4H-SiC, Cl substituting for C (Cl_C), polytype 4H, site C_h, q = +3, N_def = 1E20 cm^-3, carrier scattering excluded by PBEsol (partly with r2SCAN force constants) + T-matrix and Boltzmann transport (remark: the same calculation in r2SCAN missed its lab check on dopants that give free carriers; the defect's scattering is probably a little low; from a small supercell, whose images affect the defect strongly) => lattice thermal conductivity at 300 K (perpendicular to c) 221 W/(m K), lattice thermal conductivity at 300 K (along c) 198 W/(m K)